DFT results

## free-standing (001) slab of monoclinic (P21/c) Hf₀.₅Zr₀.₅O₂ with 6 cation layers, clean slab, biaxial strain ε = +3%, Hf planes alternating with Zr planes
one-shot HSE06 on r2SCAN+rVV10 orbitals and geometries results
remark: not checked against measurements; the k-mesh can miss a band edge
ionization energy averaged over both surfaces: 7.88 eV
electron affinity averaged over both surfaces: 2.58 eV
theoretical Eg (counting any surface states): 5.29 eV

## a free-standing (111) film of 3 cation layers cut from monoclinic (P21/c) HfO2, in-plane lattice relaxed, with areas as cut, bare
r2SCAN+rVV10 results
remark: not checked against measurements; the k-mesh can miss a band edge
ionization energy averaged over both surfaces: 7.27 eV
electron affinity averaged over both surfaces: 2.58 eV
theoretical Eg (counting any surface states): 4.69 eV